Simulation summary

Formula & Space group & System & Functional & Remark & Result \\
\hline
ordered Sn$_{0.5}$Si$_{0.5}$O$_{2}$ & #5 & +1.5% uniaxial strain along [010], other dimensions held & MACE-MPA-0 (machine-learned potential) & - & energy relative to the unstrained cell 0.873 meV/atom; uniaxial stress, positive in tension 1.025 GPa \\
aluminum nitride AlN & - & -3% biaxial strain in the (11-20) plane & MEAM (force field) & - & energy relative to the unstrained cell 10.36 meV/atom; mean in-plane stress, positive in tension -4.835 GPa \\
MoSeTe & R3m & +4.5% shear strain between [1-100] and [0001] & SevenNet-0+D3(BJ) (machine-learned potential) & - & energy relative to the unstrained cell 1.642 meV/atom; shear stress 0.559 GPa \\
α-quartz SiO$_{2}$ & #154 & +2.4% biaxial strain in the (0001) plane, other dimensions held & r2SCAN meta-GGA & - & energy relative to the unstrained cell 3.057 meV/atom; mean in-plane stress, positive in tension 1.970 GPa \\
Ba$_{8}$As$_{4}$OH$_{2}$ & #139 & +1% uniaxial strain along [001], other dimensions held & SevenNet-0 (machine-learned potential) & - & energy relative to the unstrained cell 0.592 meV/atom; uniaxial stress, positive in tension 0.585 GPa \\
ordered In$_{0.5}$Ga$_{0.5}$Se & #160 & +4.5% uniaxial strain along [1-100] & PBEsol+D3(BJ) & - & energy relative to the unstrained cell 10.31 meV/atom; uniaxial stress, positive in tension 2.969 GPa \\
Bi2Sb4SeTe8 & Cm & +4.5% biaxial strain in the (100) plane, other dimensions held & r2SCAN+D3(BJ) & - & energy relative to the unstrained cell 23.87 meV/atom; mean in-plane stress, positive in tension 2.260 GPa \\
tungsten titanium oxide WTiO$_{4}$ & #65 & +1% uniaxial strain along [001] & MACE-MPA-0 (machine-learned potential) & doubtful: it relaxed to a cell whose proportions differ from the given one's by over 8% & energy relative to the unstrained cell 0.766 meV/atom; uniaxial stress, positive in tension 2.107 GPa \\
GeSi2 & P-3m1 & +3.6% biaxial strain in the (0001) plane & r2SCAN meta-GGA & - & energy relative to the unstrained cell 34.02 meV/atom; mean in-plane stress, positive in tension 6.730 GPa \\
copper cadmium titanium telluride Cu$_{2}$CdTiTe$_{4}$ & #121 & +1% uniaxial strain along [110], other dimensions held & DFT (PBE) & - & energy relative to the unstrained cell 0.561 meV/atom; uniaxial stress, positive in tension 0.664 GPa \\
ordered Al$_{0.5}$Ga$_{1.5}$O$_{3}$ & #146 & -1% biaxial strain in the (0001) plane & GFN1-xTB (tight binding) & - & energy relative to the unstrained cell 1.972 meV/atom; mean in-plane stress, positive in tension -3.111 GPa \\
B2O3 & R-3c & +1% biaxial strain in the (0001) plane & r2SCAN+rVV10 & - & energy relative to the unstrained cell 1.788 meV/atom; mean in-plane stress, positive in tension 3.579 GPa \\
ordered CuIn$_{0.5}$Al$_{0.5}$O$_{2}$ & #164 & +1.5% biaxial strain in the (10-10) plane & SevenNet-l3i5 (machine-learned potential) & - & energy relative to the unstrained cell 5.258 meV/atom; mean in-plane stress, positive in tension 4.558 GPa \\
scandium indium nitride Sc$_{2}$InN$_{3}$ & #71 & +2.4% biaxial strain in the (001) plane, other dimensions held & DFT (PBEsol) & - & energy relative to the unstrained cell 18.98 meV/atom; mean in-plane stress, positive in tension 10.60 GPa \\
ordered In$_{0.6}$Ga$_{0.4}$P$_{0.2}$As$_{0.8}$ & #44 & +2.25% shear strain between [001] and [010] & PET-MAD-S 1.6+D3(BJ) (machine-learned potential) & - & energy relative to the unstrained cell 1.592 meV/atom; shear stress 0.930 GPa \\
Zn4SnGeSi2N8 & P1 & -1% uniaxial strain along [100] & SevenNet-l3i5+D3(BJ) (machine-learned potential) & - & energy relative to the unstrained cell 1.021 meV/atom; uniaxial stress, positive in tension -2.852 GPa \\
trigonal Te & #154 & -1.6% uniaxial strain along [1-100] & DFT (PBEsol) & - & energy relative to the unstrained cell 0.878 meV/atom; uniaxial stress, positive in tension -0.529 GPa \\
ordered Sn$_{0.25}$Si$_{0.25}$Ge$_{0.5}$ & #166 & +1.5% biaxial strain in the (0001) plane & GFN1-xTB (tight binding) & - & energy relative to the unstrained cell 3.528 meV/atom; mean in-plane stress, positive in tension 1.456 GPa \\
cadmium zinc oxide CdZn$_{2}$O$_{3}$ & #44 & -1.5% biaxial strain in the (001) plane & DFT (PBEsol) & - & energy relative to the unstrained cell 1.447 meV/atom; mean in-plane stress, positive in tension -1.217 GPa \\
Ag-Ni-Sn compound Ag$_{2}$Ni$_{3}$Sn$_{2}$ & #8 & -1.5% biaxial strain in the (010) plane & MACE-MPA-0 (machine-learned potential) & - & energy relative to the unstrained cell 2.555 meV/atom; mean in-plane stress, positive in tension -1.636 GPa \\
AuITe2 & Pmma & ε = -2.4% along [010], all other strain components zero & DFT (PBEsol) & - & energy relative to the unstrained cell 5.351 meV/atom; uniaxial stress, positive in tension -2.448 GPa \\
ordered Si$_{0.5}$Ge$_{0.5}$ & #166 & -2% uniaxial strain along [11-20] & Tersoff (force field) & - & energy relative to the unstrained cell 3.859 meV/atom; uniaxial stress, positive in tension -2.871 GPa \\
Ga3AlN4 & P-43m & +2% biaxial strain in the (001) plane & DFT (PBEsol) & - & energy relative to the unstrained cell 6.784 meV/atom; mean in-plane stress, positive in tension 4.850 GPa \\
Sn2Si3 & Cm & +2% biaxial strain in the (001) plane & SevenNet-0 (machine-learned potential) & - & energy relative to the unstrained cell 4.436 meV/atom; mean in-plane stress, positive in tension 1.363 GPa \\